With r²SCAN+SOC, we obtain for Ge substituting for In (site 2 of 2) in Pd12AuIn3 [P4/mmm] (1 in 6) (remark: doubtful: it includes the strain energy of another functional's geometry) a substitutional energy of 0.65 eV.

Calculations on a Sn substitutional on Zn (SnZn) in Y4Au3Zn intermetallic [P4/mmm] (site fraction 1/4) with HSE06 yield a substitutional energy of -0.73 eV.